DFT results

* calcium scandium selenide (Ca$_{4}$ScSe$_{5}$) [I4/mmm]: r²SCAN+rVV10 reflectivity for light of wavelength 450 nm 18 %, reflectivity for light of wavelength 550 nm 15 %, reflectivity for light of wavelength 633 nm 12 %, reflectivity for light of wavelength 650 nm 12 %
* Ga$_{2}$AuPdMg$_{2}$Li$_{2}$ [P$\bar{4}$m2]: DFT-r2SCAN reflectivity for light of wavelength 450 nm 25 %, reflectivity for light of wavelength 550 nm 71 %, reflectivity for light of wavelength 633 nm 86 %, reflectivity for light of wavelength 650 nm 87 %
* LaAu$_{2}$Al intermetallic [R$\bar{3}$m]: DFT-r2SCAN reflectivity for light of wavelength 450 nm 47 %, reflectivity for light of wavelength 550 nm 48 %, reflectivity for light of wavelength 633 nm 56 %, reflectivity for light of wavelength 650 nm 60 %
* ZrPt$_{2}$Au intermetallic [I$\bar{4}$m2]: DFT-r2SCAN reflectivity for light of wavelength 450 nm 52 %, reflectivity for light of wavelength 550 nm 52 %, reflectivity for light of wavelength 633 nm 48 %, reflectivity for light of wavelength 650 nm 48 %
* lanthanum nickel gold germanide (La$_{2}$NiAu$_{3}$Ge$_{4}$) [P$\bar{4}$m2]: DFT-r2SCAN reflectivity for light of wavelength 450 nm 47 %, reflectivity for light of wavelength 550 nm 53 %, reflectivity for light of wavelength 633 nm 55 %, reflectivity for light of wavelength 650 nm 55 %
* SrAg2O3 [Pmmn]: DFT-r2SCAN reflectivity for light of wavelength 450 nm 33 %, reflectivity for light of wavelength 550 nm 42 %, reflectivity for light of wavelength 633 nm 46 %, reflectivity for light of wavelength 650 nm 47 %
* CaYAgAu [F-43m]: DFT-r2SCAN reflectivity for light of wavelength 450 nm 35 %, reflectivity for light of wavelength 550 nm 31 %, reflectivity for light of wavelength 633 nm 57 %, reflectivity for light of wavelength 650 nm 62 %
* lanthanum diantimonide [Cmce]: r²SCAN+rVV10 reflectivity for light of wavelength 450 nm 42 %, reflectivity for light of wavelength 550 nm 39 %, reflectivity for light of wavelength 633 nm 44 %, reflectivity for light of wavelength 650 nm 46 %
* V4CrCo [P4/mmm]: DFT-r2SCAN reflectivity for light of wavelength 450 nm 56 %, reflectivity for light of wavelength 550 nm 58 %, reflectivity for light of wavelength 633 nm 59 %, reflectivity for light of wavelength 650 nm 60 %
* gold antimonide (Au$_{5}$Sb) [P$\bar{6}$2m]: DFT-r2SCAN reflectivity for light of wavelength 450 nm 59 %, reflectivity for light of wavelength 550 nm 69 %, reflectivity for light of wavelength 633 nm 73 %, reflectivity for light of wavelength 650 nm 74 %
* Mg2Ni2Cu [P4/mbm]: DFT-r2SCAN reflectivity for light of wavelength 450 nm 55 %, reflectivity for light of wavelength 550 nm 54 %, reflectivity for light of wavelength 633 nm 56 %, reflectivity for light of wavelength 650 nm 56 %
* IrPd$_{2}$Al$_{3}$ intermetallic [P4/mmm]: DFT-r2SCAN reflectivity for light of wavelength 450 nm 31 %, reflectivity for light of wavelength 550 nm 46 %, reflectivity for light of wavelength 633 nm 54 %, reflectivity for light of wavelength 650 nm 55 %